[PBEsol on HSE06 geometries] monoclinic HfO2 (#14), Lu–Lu complex (LuHf–LuHf), -1 charge state, S = 1/2, symmetry close to C1 (remark: this charge is never the stable one): spin population summed over all Hf atoms = -0.03 electrons, spin population summed over all Lu atoms = 0.02 electrons, spin population summed over all O atoms = 1.01 electrons
[r2SCAN on HSE06 geometries] HfZrO4 (#7), Ta–Mg complex (TaHf–MgHf), polar orthorhombic phase, alternating Hf/Zr (001) layers, charge state -2, S = 1/2, approximately C1 symmetry: spin population summed over all Hf atoms = 0.02 electrons, spin population summed over all Mg atoms = 0.00 electrons, spin population summed over all O atoms = 0.23 electrons, spin population summed over all Ta atoms = 0.64 electrons, spin population summed over all Zr atoms = 0.12 electrons
[r2SCAN on HSE06 geometries] A-La2O3, vacancy–Hf complex (VO–HfLa), charge -3, spin 1, on the O site with 4 La at a mean 2.39 Å, about Cs symmetry (remark: the ground state is unsure): spin population summed over all Hf atoms = 0.10 electrons, spin population summed over all La atoms = 1.34 electrons, spin population summed over all O atoms = 0.55 electrons